DFT results

Zr migration along the Σ5 (210)[001] symmetric tilt grain boundary in fcc Al; RPBE (remark: the same calculation in r2SCAN missed its lab check); segregation energy, E_seg, with respect to the most stable bulk site in Al (negative for attraction) -0.33 eV